Simulation summary

Task: estimate the r2SCAN result for AuCu$_{3}$Te$_{2}$ (I4$_{1}$32).
Answer: formation energy from the elements 0.06 eV/atom

Task: estimate the PBEsol result for PtCr$_{2}$WC (P4/mmm).
Answer: formation energy from the elements -0.08 eV/atom

Q: What does LDA give for ordered MoTaS$_{2.5}$Te$_{1.5}$ (P3m1) (remark: doubtful: it includes the strain energy of another functional's geometry)?
A: The formation energy from the elements is -0.79 eV/atom.

Q: What does RPA@r2SCAN give for Mg3VRh4 (R-3m)?
A: The formation energy from the elements is -0.51 eV/atom.